Calculated properties

* amorphous InGaO_x (In/Ga = 2/1), O atom (bonded to 2 In and 2 Ga at 1.85 to 2.34 Å), defect-free, quenched sample 6: DFT (r2SCAN) (remark: such values missed their lab check; a learned potential made the glass) ¹⁷O quadrupole coupling constant (C_Q) 3.50 MHz, EFG asymmetry parameter η 0.46